Ga7N5P2 (space group I-4m2) by mBEEF -> density of states N(E) averaged over approximately E_F ± 0.4 eV 0.063 states/eV per atom